{"formula": "Hf3ZrC2Sb2", "sg": "P3m1", "xc": "r2SCAN meta-GGA", "plasma frequency [eV]": 5.00, "rms Fermi velocity [×10⁵ m/s]": 6.17, "resistivity times mean free path [×10⁻¹⁶ Ω m²]": 12.6, "lowest plasma frequency [eV]": 3.81, "highest plasma frequency [eV]": 5.49, "resistivity times mean free path along best axis [×10⁻¹⁶ Ω m²]": 10.5}
{"formula": "YMg2In", "sg": "F-43m", "xc": "r2SCAN meta-GGA", "plasma frequency [eV]": 3.39, "rms Fermi velocity [×10⁵ m/s]": 6.32, "resistivity times mean free path [×10⁻¹⁶ Ω m²]": 28.0}
{"formula": "Ca2NiAl3", "sg": "R-3m", "xc": "r2SCAN meta-GGA", "plasma frequency [eV]": 4.75, "rms Fermi velocity [×10⁵ m/s]": 5.94, "resistivity times mean free path [×10⁻¹⁶ Ω m²]": 13.6, "lowest plasma frequency [eV]": 4.48, "highest plasma frequency [eV]": 4.88, "resistivity times mean free path along best axis [×10⁻¹⁶ Ω m²]": 13.1}
{"formula": "Ba2ScTeO6", "sg": "Fm-3m", "xc": "r2SCAN meta-GGA", "plasma frequency [eV]": 2.42, "rms Fermi velocity [×10⁵ m/s]": 3.37, "resistivity times mean free path [×10⁻¹⁶ Ω m²]": 28.7}